Computed values

r2SCAN+SOC gives a neutral Mo vacancy (site 3 of 3) in TiMo7 (space group R-3m) (32-atom cell, Ti-rich) (remark: doubtful: it includes the strain energy of another functional's geometry) an E_form of 3.9 eV.